Calculated properties

Calculations on a substitutional F impurity at the O site (F_O) (site 4 of 6) in monoclinic aluminum niobate [P2, #3] (1 in 24) with PBEsol (remark: doubtful: differences from other cells or methods may come from unequal k-meshes, smearings or other settings) yield a largest spin moment on one atom of 0.324 μB. With PET-OMAD-S (machine-learned potential), we obtain for the (112̄0) facet of hexagonal Au₂SnBi intermetallic [P6̄m2, #187] (6.7 Å film) a surface energy of 0.64 J/m2. Calculations on the monoclinic ordered Mg₀.₅Cd₀.₅Se₀.₅Te₀.₅ (0 1 0) surface [Cc, #9] (4.4 Å film) with HSE06 yield an ionization potential of 6.41 eV. With LDA, we obtain for a 2D sheet of rhombohedral zirconium disulfide [R3̄m, #166] (1 layer) an electron effective mass of 0.44 m_e. With LDA, we obtain for a 2D sheet of ordered WS₁.₅Te₀.₅ (remark: doubtful) an ionization potential of 6.07 eV. With PBEsol, we obtain for tetragonal In3 N1 Sb2 [I4̄m2, #119] a volume of 26.9 Å³/atom. With PBEsol, we obtain for monoclinic N2 S2 Sr5 [C2/m, #12] a shortest distance between two atoms of 2.479 Å. Calculations on tetragonal strontium zinc gallium germanide (Sr₂ZnGa₄Ge₃) [P4̄m2, #115] with rev-vdW-DF2 yield a density of states within about 0.4 eV of the Fermi level of 0.308 states/eV per atom. Calculations on Tl5HgNb2S8 [C2] (middle pair) with HSE06 (remark: doubtful: it includes the strain energy of another functional's geometry) yield an interaction energy of the pair (negative for attraction) of -0.950 eV. With r²SCAN, we obtain for orthorhombic K2 O4 P1 Tl1 [Imm2, #44] a formation energy of -2.14 eV/atom. With PET-MAD-S 1.6 (machine-learned potential), we obtain for hexagonal francium arsenide (Fr₃As) [P6₃/mmc, #194] a volume of 53.1 Å³/atom. With r²SCAN, we obtain for the (1 0 0) facet of tetragonal strontium palladium nickel antimonide (SrPdNiSb₂) [P4/nmm, #129] (6.8 Å film) a work function of 3.94 eV. Calculations on CsKPdH2 [I4mm] with LDA yield a calculated band gap of 1.00 eV. With PBEsol, we obtain for a substitutional Au impurity at the Hg site (Au_Hg) (site 1 of 2) in monoclinic ordered Mg₀.₂Cd₀.₄Hg₀.₄Te [Cm, #8] (1 in 6) a calculated widest gap near the Fermi level of 0.270 eV and a calculated gap between filled and empty levels of 0.000 eV. With LDA, we obtain for In2GaAl2As5 [C2/m] (remark: doubtful: it includes the strain energy of another functional's geometry) a formation energy of -0.14 eV/atom. With PET-OMat-S (machine-learned potential), we obtain for a neutral Ta vacancy (V_Ta) in orthorhombic TaCuGaAl intermetallic [Pmmm, #47] (32-atom cell, from the pure elements) a formation energy of 0.81 eV.